DFT results

- C6H8Cl2N2Pd in P2/c, no. 13: r²SCAN+rVV10 stiffness matrix element C46 -0.1 GPa
- VNi4Pt4 in I4/mmm, no. 139: r²SCAN stiffness matrix element C11 386 GPa, stiffness matrix element C12 152 GPa, stiffness matrix element C13 193 GPa, stiffness matrix element C33 329 GPa, stiffness matrix element C44 139 GPa, stiffness matrix element C66 74.8 GPa
- Hf2TiNi4As4 in Pm, no. 6: r²SCAN stiffness matrix element C44 78.8 GPa, stiffness matrix element C55 64.1 GPa, stiffness matrix element C66 75.8 GPa, stiffness matrix element C15 2.7 GPa, stiffness matrix element C25 6.1 GPa, stiffness matrix element C35 11.0 GPa
- Sc5Ir6Zn in Immm, no. 71: r²SCAN stiffness matrix element C11 299 GPa, stiffness matrix element C12 136 GPa, stiffness matrix element C13 116 GPa, stiffness matrix element C22 277 GPa, stiffness matrix element C23 137 GPa, stiffness matrix element C33 299 GPa
- RuIrCu in P4/nmm, no. 129: r²SCAN stiffness matrix element C11 516 GPa, stiffness matrix element C12 144 GPa, stiffness matrix element C13 192 GPa, stiffness matrix element C33 323 GPa, stiffness matrix element C44 161 GPa, stiffness matrix element C66 144 GPa
- C10H12AgF3N2O2 in P-1, no. 2: r²SCAN+rVV10 stiffness matrix element C45 -1.2 GPa, stiffness matrix element C46 -3.8 GPa, stiffness matrix element C56 -2.9 GPa
- Ru4Si3 in Pnma, no. 62: r²SCAN stiffness matrix element C11 332 GPa, stiffness matrix element C12 228 GPa, stiffness matrix element C13 160 GPa, stiffness matrix element C22 463 GPa, stiffness matrix element C23 224 GPa, stiffness matrix element C33 335 GPa
- Ba2PtTiO6 in Fm-3m, no. 225: r²SCAN stiffness matrix element C11 308 GPa, stiffness matrix element C12 117 GPa, stiffness matrix element C44 101 GPa
- Cs2C2O4 (cesium oxalate) in P21/c, no. 14: r²SCAN stiffness matrix element C11 36.4 GPa, stiffness matrix element C12 17.4 GPa, stiffness matrix element C13 14.9 GPa, stiffness matrix element C22 34.8 GPa, stiffness matrix element C23 17.8 GPa, stiffness matrix element C33 40.2 GPa
- TiNbO4 in P21/c, no. 14: r²SCAN+U stiffness matrix element C46 -54.9 GPa
- MgGeO3 in Pbca: r²SCAN stiffness matrix element C11 214 GPa, stiffness matrix element C12 73.9 GPa, stiffness matrix element C13 69.9 GPa, stiffness matrix element C22 222 GPa, stiffness matrix element C23 82.9 GPa, stiffness matrix element C33 177 GPa
- Sc6N2S in C2/m, no. 12: r²SCAN stiffness matrix element C11 116 GPa, stiffness matrix element C12 54.3 GPa, stiffness matrix element C13 85.5 GPa, stiffness matrix element C22 197 GPa, stiffness matrix element C23 35.7 GPa, stiffness matrix element C33 127 GPa
- Sc6CoRh5 in Cmmm: r²SCAN stiffness matrix element C44 59.3 GPa, stiffness matrix element C55 59.3 GPa, stiffness matrix element C66 74.0 GPa
- CuNi2Ti3(PO4)6 in P1, no. 1: r²SCAN+U stiffness matrix element C45 5.5 GPa, stiffness matrix element C46 -7.3 GPa, stiffness matrix element C56 5.9 GPa
- Cu2C3S3 in P-1: r²SCAN stiffness matrix element C44 61.9 GPa, stiffness matrix element C55 16.0 GPa, stiffness matrix element C66 20.8 GPa, stiffness matrix element C14 6.3 GPa, stiffness matrix element C15 -5.3 GPa, stiffness matrix element C16 -3.4 GPa
- FeNiRh2 in P4/mmm, no. 123: r²SCAN stiffness matrix element C11 293 GPa, stiffness matrix element C12 142 GPa, stiffness matrix element C13 194 GPa, stiffness matrix element C33 274 GPa, stiffness matrix element C44 149 GPa, stiffness matrix element C66 111 GPa
- Ti3GaC in Cmmm, no. 65: r²SCAN stiffness matrix element C44 78.7 GPa, stiffness matrix element C55 85.0 GPa, stiffness matrix element C66 50.1 GPa
- TlZn4Sb3O12 in R3, no. 146: r²SCAN stiffness matrix element C11 201 GPa, stiffness matrix element C12 106 GPa, stiffness matrix element C13 88.8 GPa, stiffness matrix element C33 206 GPa, stiffness matrix element C44 54.2 GPa, stiffness matrix element C14 -3.2 GPa
- Ba3Ag4Zn4 in Immm, no. 71: r²SCAN stiffness matrix element C44 12.4 GPa, stiffness matrix element C55 8.1 GPa, stiffness matrix element C66 7.9 GPa
- Mn2Ni3Rh3 in Pmmm, no. 47: r²SCAN stiffness matrix element C44 133 GPa, stiffness matrix element C55 137 GPa, stiffness matrix element C66 126 GPa
- Sr2IrSn2 in C2/m, no. 12: r²SCAN stiffness matrix element C11 67.5 GPa, stiffness matrix element C12 34.3 GPa, stiffness matrix element C13 36.4 GPa, stiffness matrix element C22 92.8 GPa, stiffness matrix element C23 39.1 GPa, stiffness matrix element C33 86.6 GPa
- ZnBeS2 in I-42d: r²SCAN stiffness matrix element C11 135 GPa, stiffness matrix element C12 65.7 GPa, stiffness matrix element C13 65.1 GPa, stiffness matrix element C33 127 GPa, stiffness matrix element C44 65.6 GPa, stiffness matrix element C66 66.2 GPa
- Ba2MnSi2O7 in C2/c, no. 15: r²SCAN+U stiffness matrix element C44 26.0 GPa, stiffness matrix element C55 35.5 GPa, stiffness matrix element C66 26.7 GPa, stiffness matrix element C15 -23.8 GPa, stiffness matrix element C25 3.2 GPa, stiffness matrix element C35 -15.4 GPa
- Mg3Pd12Sn in P4/mmm: r²SCAN stiffness matrix element C11 181 GPa, stiffness matrix element C12 128 GPa, stiffness matrix element C13 136 GPa, stiffness matrix element C33 175 GPa, stiffness matrix element C44 69.9 GPa, stiffness matrix element C66 67.0 GPa